DFT results

tetragonal AlRh4 (110) (#87) (8.4 Å film) was studied in EV93, where its density of electronic states g(E) within roughly 0.2 eV on either side of the Fermi level equals 1.318 states/eV per atom.
Within HSE06, orthorhombic CuPd2Pt (#63) is found to have a density of electronic states g(E) within roughly 0.2 eV on either side of the Fermi level of 0.999 states/eV per atom.
Ag4In (R-3m) was studied in r²SCAN (remark: doubtful), where its density of electronic states g(E) within roughly 0.2 eV on either side of the Fermi level equals 0.315 states/eV per atom.
Within HSE06, a slab model of the (110) surface of AgNbZr2 (about 7 Å thick, with Cd for the outermost Ag) is found to have a density of electronic states g(E) within roughly 0.2 eV on either side of the Fermi level of 0.894 states/eV per atom.
tetragonal La5NS4 (110) (#139) (11.5 Å film) was studied in HISS, where its density of electronic states g(E) within roughly 0.2 eV on either side of the Fermi level equals 0.362 states/eV per atom.
Within HSEsol, the (110) surface of W2Rh3Zn (P4/mmm) (3.9 Å film) is found to have a density of electronic states g(E) within roughly 0.2 eV on either side of the Fermi level of 0.859 states/eV per atom.
trigonal Ni2CoTi2Si4 (11-20) (#156) (3.8 Å film) was studied in r²SCAN, where its density of electronic states g(E) within roughly 0.2 eV on either side of the Fermi level equals 0.683 states/eV per atom.
Within HSE06, tetragonal Au2GdSi2 (#139) is found to have a density of electronic states g(E) within roughly 0.2 eV on either side of the Fermi level of 0.200 states/eV per atom, a spin polarisation in the vicinity of the Fermi level of -0.87 % and a maximum site-projected spin moment of 7.106 μB.